Computed values

Boltzmann equation in the hybrid HSE06 predicts that BaTi4O9 (space group Pmmn) has a wave-like tunneling fraction of κL at 300 K from the Boltzmann transport equation with HSE06 of 31.90 %, a max-to-min anisotropy ratio of the phonon thermal conductivity at 300 K from HSE06 BTE calculations of 2.10, a LTC in the most thermally resistive direction at 300 K from the phonon Boltzmann equation at the HSE06 level of 1.57 W/m·K, a mean ratio of phonon linewidth to phonon frequency at 300 K from the Boltzmann equation with HSE06 force constants of 4.42 % and a directionally averaged HSE06 κL at 300 K of 2.3 W/m·K. In the lab, it shows a thermal conductivity of 0.02 W/(cm K) (ceramic, 298 K).
r²SCAN predicts that NiBe3 (space group Pmma) has a total magnetic moment per atom of 0.0 μB per atom.
r²SCAN predicts that KB3S5 (space group C2) has a cell volume per atom of 21 Å3/atom.
r²SCAN predicts that Co2Mn10S7 (space group P-4m2) has a K0 of 68 GPa.
PBEsol+U, on the structure from r²SCAN+U gives MnTiO4 (space group Cmmm) an electronic part of the relative permittivity (εel) of 9.44.
r²SCAN gives ErHg3 (space group P63/mmc) (remark: 4f levels left out) a calculated energy band gap of 0.0 eV.
r²SCAN gives LiTi4N4 (space group I4/m) a K0 of 187 GPa.
phonons alone in r²SCAN, at 300 K gives PdCuAl3 (space group Cmcm) (spin-orbit: if heavy) a phonon contribution to the electrical resistivity at 300 K at the r2SCAN level, with any spin-orbit coupling (SOC) correction included of 8.19 μΩ·cm and an electron λ_mfp (300 K, r2SCAN, any SOC correction applied) of 21.3 nm.
a learned potential, on a structure that the potential relaxed and DFT didn't predicts that HgIn2S3Cl2 (space group C2) has a MLIP-relaxed volume (no DFT relaxation) of 26.68 Å3/atom, a formation energy from a machine-learning potential on its own relaxed structure without DFT relaxation of -0.758 eV per atom and a MLIP energy above competing phases (MLIP-relaxed structure, no DFT relaxation) of 95 meV atom⁻¹.
r²SCAN predicts that NaYMgF6 (space group P3) has a calculated energy band gap of 8.3 eV.
HSE06 predicts that TlF (space group P-3m1) has a HSE06 mean in-plane hole mass of 4.05 m₀.
r²SCAN gives MgHgZnP2 (space group I41/acd) a total magnetic moment per atom of 0.0 μB per atom.
r²SCAN gives MgHfO2 (space group R3m) a rigidity modulus of 136 GPa and a Young's modulus E of 331 GPa.
r²SCAN+rVV10 gives a (0001)-oriented surface of SiClF3 (space group R3m) a surface energy per unit area of 0.1 J/m2.
r²SCAN predicts that LaAl3Si4 (space group P-4m2) has a cell volume per atom of 19 Å3/atom.
r²SCAN predicts that HfTa2ReOsB2 (space group Amm2) has a formation energy from the elements of -0.7 eV per atom.
r²SCAN predicts that the (10-14) surface of ZnHfO3 (space group R-3c) has a surface energy per unit area of 1.4 J/m2.
r²SCAN+rVV10 predicts that Ag3Cd3Ga11Te20 (space group R3) has a cell volume per atom of 30 Å3/atom.
a model fitted to full electron-phonon transport (PBEsol, on bands fitted to HSE06's, with spin-orbit coupling) gives BaMg2BiSb (space group P3m1) (carriers: electrons) a maximum n-type power factor of 21 μW/(cm K²).
HSE06 predicts that BaCdTe2 (space group Pnma) has a calculated energy band gap of 2.0 eV.
HSE06 gives 2H-SiC a calculated minimum direct band gap of 5.06 eV and a ρ of 3.24 g/cm³. Experimentally, it has a density of 3.2 g/cm³ (2H wurtzite, single crystal, X-ray density, X-ray diffraction). Experimentally, SiC (3C, F-43m) has a smallest direct gap of 6.0 eV (298 K).
r²SCAN predicts that a (21-30)-oriented surface of Cu9Zn7Ga2 (space group P-31m) has a surface energy per unit area of 1.4 J/m2.
r²SCAN+rVV10 gives the (110) surface of TlSn2Br5 (space group I4/mcm) a surface energy per unit area of 0.3 J/m2.
r²SCAN gives Li2Ni6RhH9 (space group P-31m) a K0 of 159 GPa.
r²SCAN predicts that Ra2ZrSi2O8 (space group P-3) has a cell volume per atom of 18 Å3/atom.
r²SCAN predicts that Pd3Te4 (space group Fd-3m) (no spin) has a cell volume per atom of 25 Å3/atom.
Meep, on r²SCAN gives NaLaAl4Si4 (space group C2/m) a WGP ER (λ = 365 nm) of 39.9 dB and a transmission of the wire grid at 365 nm of 63 %.
HSE06 gives kyanite (Al2SiO5) (space group P-1) (temperature: 600) a BTE-predicted c-direction phonon thermal conductivity κph at 600 K in HSE06 of 10.61 W/m·K.
r²SCAN predicts that a (01-13)-oriented surface of MgBeBN (space group P-3m1) has a surface energy per unit area of 1.5 J/m2.
r²SCAN, from the optical spectrum gives Sr4La5C18 (space group C2/c) a free-carrier plasma frequency ωp of 2.75 eV.
HSE06 gives Cd2GeSiP4 (space group I-4) a cell volume per atom of 22 Å3/atom.
r²SCAN+rVV10 gives CuAgAsP3 (space group P21/c) a total magnetic moment per atom of 0.0 μB per atom.